Computed values

Q: What does DFT-HSE06 give for Mo substituting for Gd (site 2 of 2) in Gd2O3 (space group Ia-3) (1 in 16)?
A: The ΔE_sub is 5.74 eV.

Q: What does TM give for TaTe8V3 (space group R-3m)?
A: The total magnetic moment per atom is 0.32 μB/atom.

Q: What does r²SCAN+D3(BJ) give for a two-dimensional (2D) nanosheet of S4TeZr (space group C2/m) (1 layer)?
A: The electron affinity is 4.75 eV.

Task: estimate the DFT-HSE06 result for AuSr2 (001) (space group Pnnm) (9.0 Å film).
Answer: electronic density of states near the Fermi level (within about 0.2 eV) 0.586 states/eV per atom

Task: estimate the r²SCAN+SOC result for neutral Al_Ga (site 6 of 7) in AlGa7N6P2 (space group Cm) (32-atom cell, from the pure elements) (remark: doubtful: it includes the strain energy of another functional's geometry).
Answer: ΔEf -1.19 eV

Task: estimate the DFT-HSE06 result for Pt_Zn in Ba2O3Zn (space group C2/c) (1 in 4).
Answer: unit-cell edge length a 5.795 angstrom, lattice constant b 11.47 angstrom, unit cell dimension c 12.74 angstrom, average distance from the impurity site to the 4 nearest atoms 2.076 angstrom and lattice volume change on a per-atom basis 0.807 %

Task: estimate the mBEEF result for neutral V_Bi in Bi2Hf3MnSc3 (space group P-62m) (27-atom cell).
Answer: electronic density of states near the Fermi level (within about 0.4 eV) 0.853 states/eV per atom, spin polarisation of the electronic states near the Fermi level 18.47 %, total magnetic moment per cell 7.527 μ_B and maximum local spin moment 2.386 μ_B

Task: estimate the revPBE0 result for AlN4Sc3 (space group Pmmm).
Answer: calculated largest spacing between adjacent energy levels near the Fermi level 2.025 eV and calculated energy gap between occupied and unoccupied states 2.025 eV

Task: estimate the DFT-HSE06 result for IrTi3 (110) (space group Fm-3m) (6.6 Å film).
Answer: work function 4.20 eV

Task: estimate the BEEF-vdW result for CSb2Ti6 (101) (space group Fm-3m) (14.3 Å film).
Answer: work function 4.13 eV

Task: estimate the DFT-r2SCAN result for CoO4V (110) (space group Cmcm) (13.5 Å film).
Answer: total magnetic moment per atom 0.33 μB/atom

Task: estimate the r²SCAN+D3(BJ) result for Hg_Al in AlH6IO4 (space group C2/c) (1 in 4).
Answer: ΔE_sub 9.55 eV